DFT results

bromellite (beryllium oxide), interstitial F, in the q = -1 charge state; DFT-PBEsol; F-Be bond length (3 nearest Be atoms): 1.59 Å; stretching force constant between fluorine and each of its 3 nearest beryllium atoms: 6.1 eV/Å²; F-O bond length (6 nearest O atoms): 2.10 Å; stretching force constant between fluorine and each of its 6 nearest oxygen atoms: 12.0 eV/Å²